The (110) surface plane of Ta2Co2AlSb (I-42d, no. 122) (6.1 Å film) was studied in DFT (r2SCAN), where its work function Φ equals 4.30 eV.

The (001) surface of Hf2Nb2C3 (C2/m) (10.7 Å film) was studied in hybrid DFT (HSE06), where its work function Φ equals 3.55 eV.

Within DFT (r2SCAN), the (110) surface plane of FeRh2In (Fm-3m, no. 225) (4.4 Å film) is found to have a work function Φ of 4.56 eV.

A (100) thin film of Ca2MgPt2 (about 9 Å thick, with Cd for the outermost Ca) was studied in optB88-vdW, where its work function Φ equals 3.69 eV.

Within SG4, the (110) surface plane of ScRhCuAl (F-43m, no. 216) (13.1 Å film) is found to have a work function Φ of 3.86 eV.

Within hybrid DFT (HSE06), the (111) surface plane of MoZn3 (Pm-3m, no. 221) (6.6 Å film) is found to have a work function Φ of 4.35 eV.

Within DFT (LDA), the (11-20) surface plane of PdAu2 (R-3m, no. 166) (7.1 Å film) is found to have a work function Φ of 5.28 eV.

Within SOGGA, a (100) film of Zr2Co2Sn (about 11 Å thick (on the ordered crystal's own axes), with Ir for the outermost Co) is found to have a work function Φ of 3.59 eV.

The (001) surface plane of FeNi2 (Cmcm, no. 63) (5.2 Å film) was studied in hybrid DFT (HSE06) (remark: doubtful: the cells may be in different spin or electronic states, so their differences needn't come from the stated change), where its work function Φ equals 4.43 eV.

The (010) surface of Ca3In3Sn2 (Cmcm) (11.6 Å film) was studied in DFT-PBEsol, where its work function Φ equals 3.13 eV.

The (101) surface of YSc4Ir5 (P4/mmm) (9.5 Å film) was studied in r²SCAN+rVV10, where its work function Φ equals 3.48 eV.

Within DFT-PBEsol, the (11-20) surface plane of PdAuIn (R-3m, no. 166) (4.4 Å film) is found to have a work function Φ of 4.50 eV.

The (10-10) surface plane of Pd5Sn (R32, no. 155) (5.5 Å film) was studied in hybrid DFT (HSE06), where its work function Φ equals 4.86 eV.

The (10-10) surface plane of AuCu5 (P-62m, no. 189) (3.9 Å film) was studied in hybrid DFT (HSE06) (remark: doubtful), where its work function Φ equals 4.51 eV.

The (111) surface plane of SrTl3 (Pm-3m, no. 221) (14.1 Å film) was studied in optB88-vdW, where its work function Φ equals 3.56 eV.

Within DFT (r2SCAN), the (101) surface plane of Ag2In2Sn (P4/mbm, no. 127) (6.1 Å film) is found to have a work function Φ of 4.08 eV.

The (10-10) surface of TaCo (P63/mmc) (12.9 Å film) was studied in DFT (r2SCAN), where its work function Φ equals 4.46 eV.

Within hybrid DFT (HSE06), the (100) surface plane of BaPd2InAl (P4/nmm, no. 129) (6.8 Å film) is found to have a work function Φ of 3.37 eV.

A neutral Si-on-Te antisite in a sheet of Si2Te3 (30-atom cell) was studied in r²SCAN+SOC, where its work function Φ equals 4.64 eV.

Within r²SCAN+rVV10, the (110) surface plane of Ti4WCo3 (P4/mmm, no. 123) (10.7 Å film) is found to have a work function Φ of 4.39 eV.

The (010) surface of Ag2GaS3 (Cc) (17.9 Å film) was studied in hybrid DFT (HSE06), where its work function Φ equals 6.47 eV.

Within DFT (r2SCAN), the (100) surface plane of MoRu4Al3 (I4/mmm, no. 139) (8.5 Å film) is found to have a work function Φ of 4.88 eV.

The (110) surface plane of Ta2Ru3 (I4/mmm, no. 139) (6.7 Å film) was studied in DFT-PBEsol, where its work function Φ equals 4.75 eV.

A (010) film of Ni3AsS (about 13 Å thick (on the ordered crystal's own axes), with Se for the outermost S) was studied in GAM, where its work function Φ equals 4.46 eV.

Within OFR2, the (110) surface of CaY2Ru (P4/mmm) (12.0 Å film) is found to have a work function Φ of 3.11 eV.

Within WC, the (110) surface plane of Mg2RhAu (P4/mmm, no. 123) (6.9 Å film) is found to have a work function Φ of 4.03 eV.

Within TM, the (010) surface plane of FePt3Ga (C2/c, no. 15) (21.7 Å film) is found to have a work function Φ of 5.28 eV.

The (100) surface plane of NbCoAl (Pnma, no. 62) (12.1 Å film) was studied in DFT (r2SCAN), where its work function Φ equals 4.26 eV.

The (101) surface plane of BaLa2Zn3 (P4/mmm, no. 123) (14.3 Å film) was studied in HISS, where its work function Φ equals 2.70 eV.

The (001) surface plane of PtPS (P213, no. 198) (5.8 Å film) was studied in DFT (r2SCAN), where its work function Φ equals 5.00 eV.

The (100) surface plane of VNi3 (Pmmn, no. 59) (8.1 Å film) was studied in DFT (r2SCAN), where its work function Φ equals 5.00 eV.

The (100) surface plane of Ba2Au2Sn (Immm, no. 71) (9.5 Å film) was studied in hybrid DFT (HSE06), where its work function Φ equals 2.75 eV.